Simulation summary

Within r2SCAN+D4, Al2SbAs in I-42d is found to have a ΔH_f of -0.41 eV atom⁻¹.
ErZrOs2 in P4/mmm, #123 was studied in r2SCAN (remark: 4f moments left out), where its magnetization M equals 0.00 μ_B/atom.
Within r2SCAN, L10 PdCd(100) surface is found to have a surface energy γ of 1.30 J m⁻².
Gd3O4I in I-4m2, #119 was studied in r2SCAN, where its weighted surface energy of the Wulff shape equals 0.51 J m⁻², its dominant facet family's share of the equilibrium crystal shape (ECS) area equals 52 %, its Wulff shape flatness equals 2.59, its elongation of the equilibrium crystal shape equals 1, its equilibrium morphology sphericity equals 0.79 and its energy of formation for a particle 5 nanometres in size equals -3.246 eV atom⁻¹.